With r2SCAN+rVV10, we obtain for an inhibitor layer of (dimethylamino)dimethyl(3,3,3-trifluoropropyl)silane (bound by SiMe2(C2H4CF3)(NMe2) + H* → SiC5H10F3* + C2H7N) on amorphous HfO₂ with 6.7 OH/nm² (grafting density 0.8 molecules/nm², 1.19 nm² simulation cell) (remark: one patch of a glass that a learned potential made) a fraction of surface area covered by the molecules' vdW spheres of 0.36, a diameter of the largest opening between the molecules of 7.3 angstrom and an average adsorbate height above the surface (to the top atom of each molecule) of 4.5 angstrom.